Calculated properties

With transition-state theory on HSE06-D3(BJ)//r2SCAN+rVV10, we obtain for pivalic acid adsorbed on model SiOCH: methylated a-SiO2, 2.8 Si-CH3 nm⁻², 1.4 OH nm⁻² (simulation cell cross-section 1.45 nm²) (remark: not checked against measurements; one patch of a glass that a learned potential made; the slab may have a lower form) a Arrhenius activation energy of molecular desorption (250 °C) of 0.81 eV, a log10 of the rate constant of molecular desorption in s⁻¹ (150 °C) of 7.9, a log10 of the rate constant of molecular desorption in s⁻¹ (250 °C) of 9.8, a log10 of the rate constant of molecular desorption in s⁻¹ (350 °C) of 11.0 and a log10 of the rate constant of molecular desorption in s⁻¹ (450 °C) of 11.9.